Calculations on an O atom (bonded to 3 Ga at 1.87 to 1.92 Å) (the lower in coupling of 2 such) in amorphous gallium zinc oxide with an atomic Ga:Zn ratio of 2:1 (defect-free, melt-quenched sample 7) with LAK on r2SCAN geometries (remark: such values missed their lab check; a learned potential made the glass) yield a ¹⁷O quadrupolar coupling constant C_Q of 5.11 MHz.

With ωB97M-V/SMD//B3LYP-D4, we obtain for the second transition state in the aqueous cleavage of the Ge-Ge bond of Ge(GeH3)2(OH)-GeH3 (a cluster model of germanium) by HF with H3O⁺ (3 further explicit waters, etchant at 1 mol/L, its parts already together, associative path; at this point: Ge-Ge breaks) a Wiberg bond order (WBO) of the germanium–germanium bond to the leaving group of 0.17, a charge of the central Ge in Knizia's intrinsic atomic orbital scheme of 0.87 e and a q_IAO(leaving Ge) of -0.34 e.

Calculations on a Zn atom (neighbours O at 1.88, 1.89 and 1.90 Å; nearest metal Zn at 2.80 Å; 2.51 Å from the defect) at an O vacancy (charge +2; the missing O was bonded to 2 Ga and 1 Zn; nearest metals Zn at 2.5 Å, Ga at 2.9 Å, Ga at 2.9 Å, Zn at 2.9 Å and Ga at 3.1 Å) in amorphous Ga-Zn oxide (Ga:Zn = 1:1) with HSE06 on r2SCAN geometries (remark: such values missed their lab check; a learned potential made the glass; includes a lasting rearrangement of the glass) yield a QCC C_Q for Zn-67 of 52.6 MHz and an asymmetry ηQ of the quadrupole coupling tensor of 0.40.

With r²SCAN, we obtain for non-polar orthorhombic (Pbcn) HfO2 with Sr on 6.25% of the cation sites and W on 6.25% of the cation sites (stress-free, one quasi-random Hf28Sr2W2O64 cell) (remark: not checked against measurements) an E − E_Pca2_1 of -4.2 meV per formula unit.

Calculations on the ligand transfer F* + AlCl(CH3)2 → CH3* + AlFCl(CH3), which hands CH3 to a top Y atom (originally bonded to 3 O and 3 F) on fluorinated bixbyite Y₂O₃(111), F areal density 3.1 × 10¹⁴ cm⁻² (1.94 nm² supercell) with ωB97M-V//r2SCAN+rVV10 (remark: not checked against measurements; the ligand ends on another atom) yield a reaction energy from the separated reactants to the separated products of 0.89 eV.

Calculations on an Y–Sc defect pair (Y_Al–Sc_Al) in wurtzite AlN (charge -1, spin 1/2, about C1 symmetry, nucleus: Al with 4 N at 1.87 to 1.90 Å, 5.31 Å from the atom with the most spin) with HSE06 (remark: the isotropic part lacks core polarization) yield a smallest-magnitude principal value of the ²⁷Al hyperfine tensor of 23.1 MHz, an aluminum-27 A-tensor principal value ranked second by magnitude of 23.1 MHz and an aluminum-27 A-tensor principal value with the largest magnitude of 26.4 MHz.

With a mean-field microkinetic model on r2SCAN+rVV10//rev-vdW-DF2 (worse than guessing on published processes), we obtain for thermal atomic layer deposition of Ru on Ru(101̄1) using CpRu(CO)2Et and O₂ (doses: 10 Pa for 2 s then 100 Pa for 10 s, with 5 s purges) (remark: this model missed its lab check; the model has no sink for the precursor's carbon, so any that stays limits growth; saturation is unsure, as dense layers rebuild the surface; self-limited growth) a net growth per cycle (GPC) of Ru at 300 °C of 3.1 atoms/nm² and a net growth per cycle (GPC) of Ru at 400 °C of 3.6 atoms/nm².

With RPBE, we obtain for bcc Mo Σ9 (114)[11̄0] symmetric tilt grain boundary, Ta diffusion (remark: the same calculation in r2SCAN missed its lab check; may depend on the cell's width) an Ea along [11̄0], with any defect formation energy included of 3.18 eV, a change in diffusion activation energy from bulk to boundary (direction of lowest activation energy) of -0.83 eV and a ΔQ + E_seg for the direction of lowest activation energy, with ΔQ = Qgb − Q_bulk of -1.22 eV.

Calculations on Rh on Hf's site in HfZrO4 (Pc) (net spin 2 μB at charge +1 and 1 μB at charge 0) with r2SCAN + one-dimensional multiphonon theory with HSE06 coupling (remark: the host also self-traps holes; near or past the s-wave limit, so it only shows fast capture; such values missed their lab check badly, and real capture can be far faster) yield a hole-capture cross section of the 0 charge state at 300 K, direct multiphonon process of 1.9e-14 cm².

Calculations on Li on C's site in C (Fd-3m) (charge +1, spin 1, about C3v symmetry, nucleus: C with 4 C at 1.53 to 1.55 Å, 2.33 Å from the atom with the most spin, mean of 6 alike) with HSE06 (remark: may be spin-contaminated) yield a ¹³C hyperfine tensor eigenvalue with the smallest absolute value of 12.0 MHz, a ¹³C hyperfine principal value A2 (intermediate in magnitude) of 12.2 MHz, a largest-magnitude principal value of the ¹³C hyperfine tensor of 21.2 MHz and a core-polarization contribution to the ¹³C isotropic hyperfine coupling constant of -2.92 MHz.

Calculations on the reaction 4 W(s) + B2H6(g) → 2 W2B(s) + 3 H2(g) with rev-vdW-DF2 (remark: not checked against measurements) yield a reaction energy (electronic) of -1.68 eV, a free energy change of the reaction at 200 °C, 1 bar of each gas of -3.09 eV, a free energy change of the reaction at 300 °C, 1 bar of each gas of -3.31 eV and a free energy change of the reaction at 400 °C, 1 bar of each gas of -3.54 eV.

With r²SCAN, we obtain for Rh on C's site in HfC (Fm-3m) a q_Bader(Rh) of -1.51 e, a magnetic moment on the Rh atom of 0 μ_B, a V_rel of 14.7 Å3 and a shortest rhodium-hafnium distance of 2.49 Å.

Calculations on an O atom (neighbours Ga at 1.90 Å (which has 4 O), Ga at 1.90 Å (4 O), Zn at 2.00 Å (4 O), Zn at 2.15 Å (4 O)) in amorphous In-Ga-Zn-O (In:Ga:Zn = 2:3:1) (quenched, defect-free, sample ID 8, 1 eV broadening applied, energy calibrant: measured ZnO peak) with r2SCAN with a full core hole (remark: such values missed their lab check; a learned potential made the glass) yield a rising-edge energy at 0.25 Mb in the O K-edge absorption spectrum of 533.15 eV, an O K-edge XAS intensity-weighted average energy (IWAE, 528–548 eV) of 538.66 eV, a 1st peak energy in O K-XANES (of 2 peaks) of 535.4 eV and an O K-edge NEXAFS peak energy (2nd peak out of 2) of 540.9 eV.

Calculations on a surface O atom (bonded to H and 3 La, and to Hf of the adsorbate; donating an H bond to O; 0.1 Å below the adsorbate-free surface's top heavy atom) beside the adsorbed product of the step O-Hf(NMe2)3* + H2O → O-Hf(NMe2)2(OH)* + HNMe2 (earlier: Hf(NMe2)4 binds at O-H and loses NMe2 as HNMe2) on (0001) face of hexagonal-phase La₂O₃ after hydroxylation, with OH at an areal density of 10.0 nm⁻² (adsorbed at an areal density of 0.83/nm²) with r2SCAN ΔSCF on r2SCAN+rVV10 geometries (remark: its lab check passed, but had no case like this; one of several forms of this termination; the surface is metastable, as it has a lower form; the product may have lower forms; a little less sure, as it converged slowly) yield an O 1s binding energy (referenced to the vacuum level of the adsorbate-free surface, calibrated to one measured line) of 534.25 eV.

With transition-state theory with Eckart tunneling on ωB97M-V//ωB97X-D3(BJ), we obtain for the gas-phase reaction Al(CH₃CH(CH₃)O)(CH₃)₂ + NH₂ → Al(CH₃CH(CH₂)O)(CH₃)₂ + NH₃, an abstraction (remark: overstated, as the saddle lies below the reactants) a log₁₀ reaction probability per collision (100 °C, high-pressure limit) of -0.1, a log₁₀ reaction probability per collision (200 °C, high-pressure limit) of -0.8, a log₁₀ reaction probability per collision (300 °C, high-pressure limit) of -1.5 and a log₁₀ reaction probability per collision (400 °C, high-pressure limit) of -2.1.

With DD-r2SCAN, we obtain for a S substitutional on O in tetragonal rutile SnO₂ (N↑ − N↓ equivalent to 1 μB at q = +1 and 0 μB at q = 0) (remark: one charge is never the lowest (negative U); such values missed their lab check) a relaxation energy in charge state +1, from the equilibrium geometry of charge state 0 of 0.89 eV, a HR factor, q = +1, starting at the q = 0 geometry of 27, an effective phonon energy ħΩ in charge state +1, along the +1/0 configuration coordinate of 26 meV, a relaxation energy in charge state 0, from the equilibrium geometry of charge state +1 of 0.90 eV, a HR factor, q = 0, starting at the q = +1 geometry of 29 and an effective phonon energy ħΩ in charge state 0, along the +1/0 configuration coordinate of 24 meV.